Simulation summary

crystal, case, functional, remark, enthalpy at 298 K relative to the separated reactants [kJ/mol]
an intermediate of the gas-phase ligand exchange WBr5 + TiCl4 → WBr4Cl + TiBrCl3, "doublet, with both the old and the new bonds", ωB97M-V//ωB97X-D3(BJ), not checked against measurements; strong spin-orbit coupling is left out, -25.6
pre-reaction complex of the gas-phase protolysis Nb(OH)2F3 + H2O → Nb(OH)3F2 + HF, singlet, ωB97M-V//ωB97X-D3(BJ), not checked against measurements, -64.9
"post-reactive complex for NbF5 + SiCl(CH3)3 → NbClF4 + SiF(CH3)3 (ligand exchange, gas phase)", singlet, PBE0-D3(BJ)//ωB97X-D3(BJ), not checked against measurements, -58.5
the product complex of the gas-phase abstraction InF3 + GeH3 → InF2 + GeH3F, doublet, PW6B95-D3(BJ)//ωB97X-D3(BJ), not checked against measurements, -170.9
"post-reactive complex for WH3Cl2 + SiH4 → WH4Cl + SiH3Cl (ligand exchange, gas phase)", doublet, PW6B95-D3(BJ)//ωB97X-D3(BJ), not checked against measurements; strong spin-orbit coupling is left out, -24.9
product complex of the gas-phase abstraction Ru(EtCp)2 + F → Ru(cyclo[C(CH2CH2)CHCHCHCH])(EtCp) + HF, doublet, PW6B95-D3(BJ)//ωB97X-D3(BJ), not checked against measurements, -170.4
the reactant complex of the gas-phase abstraction MoHCp(CO)3 + O → MoCp(CO)3 + OH, triplet, PW6B95-D3(BJ)//ωB97X-D3(BJ), not checked against measurements, -115.5
the reactant complex of the gas-phase ligand exchange HfF4 + SiH(CH3)3 → HfHF3 + SiF(CH3)3, singlet, PBE0-D3(BJ)//ωB97X-D3(BJ), not checked against measurements, -31.8
reactant complex of the gas-phase protolysis Sc(Me-amd)Cp2 + HCl → Sc(Me-amd)CpCl + CpH, "singlet; Me-amd: N,N'-dimethylacetamidinate", r2SCAN-D4//ωB97X-D3(BJ), not checked against measurements, -40.8
the product complex of the gas-phase ligand exchange Al(C2H5)(CH3)2 + Zn(C2H5)2 → Al(C2H5)2(CH3) + Zn(C2H5)(CH3), singlet, PW6B95-D3(BJ)//ωB97X-D3(BJ), not checked against measurements, -51.6
intermediate in the gas-phase protonolysis reaction W(NH2)2Cl4 + NH3 → W(NH2)3Cl3 + HCl, "singlet, whose only reacting bonds are the old H-N and the new W-N", PW6B95-D3(BJ)//ωB97X-D3(BJ), not checked against measurements, -18.2
"post-reactive complex for TiF4 + Ga(CH3)3 → Ti(CH3)F3 + Ga(CH3)2F (ligand exchange, gas phase)", singlet, PW6B95-D3(BJ)//ωB97X-D3(BJ), not checked against measurements, -54.1